Computed values

Compound  Space group  Case  Method  Result
Y2In  Pnma  -  r²SCAN  plasma frequency 1.57 eV; r.m.s. Fermi speed 1.93 ×10⁵ m/s; ρ·λ 42.6 ×10⁻¹⁶ Ω m²; ħω_p,min 1.46 eV; ω$_{p}$,max 1.69 eV; ρ × λ (best axis) 35.7 ×10⁻¹⁶ Ω m²
BaZrO$_{3}$ (barium zirconium oxide)  Imma, orthorhombic  -  r²SCAN  energy spacing of the two uppermost valence bands 0.00 eV
NaFe2Cl8  C2/m  -  r2SCAN+U+rVV10  hole effective mass along [010] 1.4 m_0; valence-band hole effective mass at an angle of 5° to c 28 m_0
NiIn$_{6}$  P4/mmm, tetragonal  -  r²SCAN  unscreened Drude plasma energy 7.41 eV; minimum Drude plasma frequency over polarization directions 7.10 eV; lowest bulk plasmon energy 11.57 eV; negative of the ratio of the real to the imaginary part of the permittivity at 633 nm 1.1; solar energy absorption of an opaque layer 17 %; T$_{vis}$ of a 10 nm film 15 %
AuSb$_{4}$  P2$_{1}$/c, monoclinic  -  r2SCAN+rVV10  unscreened Drude plasma energy 3.76 eV; minimum Drude plasma frequency over polarization directions 3.59 eV; lowest bulk plasmon energy 15.06 eV; solar energy absorption of an opaque layer 41 %; T$_{vis}$ of a 10 nm film 19 %; hyperbolic window width 0.00 eV
SrFeSn$_{3}$  I4mm, tetragonal  -  r²SCAN  Fe 3d electron count per atom (filled states) 6.8; occupied Fe 3d band center relative to the Fermi level -2.36 eV; Sn 5s electron count per atom (filled states) 1.6; occupied Sn 5s band center relative to the Fermi level -7.19 eV; Sn 5p electron count per atom (filled states) 2.9; occupied Sn 5p band center relative to the Fermi level -2.65 eV
CaPtP  P$\bar{6}$m2, hexagonal  -  r²SCAN  E$_{form}$ -1.26 eV/atom
Ba$_{2}$Sr$_{3}$GaAl$_{5}$  P$\bar{6}$m2, hexagonal  -  r²SCAN  stiffness coefficient c$_{11}$ 60.4 GPa; stiffness coefficient c$_{12}$ 22.2 GPa; stiffness coefficient c$_{13}$ 19.1 GPa; stiffness coefficient c$_{33}$ 57.6 GPa; stiffness coefficient c$_{44}$ 14.6 GPa
La$_{2}$IrAuC  P4/mmm, tetragonal  193Ir Mössbauer parameters  r²SCAN  Ir isomer shift relative to Ir metal 1.68 mm/s
Ba2In15Sn2  R-3m  -  r²SCAN  resistivity–mean free path product along the worst axis 22.8 ×10⁻¹⁶ Ω m²
Ta$_{4}$AlC$_{3}$  P6$_{3}$/mmc, hexagonal  -  r²SCAN  imaginary part of the dielectric constant due to interband transitions at 0.5 eV 58; imaginary part of the dielectric constant due to interband transitions at 0.75 eV 68; imaginary part of the dielectric constant due to interband transitions at 1 eV 34; imaginary part of the dielectric constant due to interband transitions at 1.25 eV 28; imaginary part of the dielectric constant due to interband transitions at 1.5 eV 26; imaginary part of the dielectric constant due to interband transitions at 2 eV 17
Ba$_{5}$Er$_{2}$Al$_{2}$ZrO$_{13}$  P6$_{3}$/mmc, hexagonal  -  r²SCAN  energy spacing of the two uppermost valence bands 0.00 eV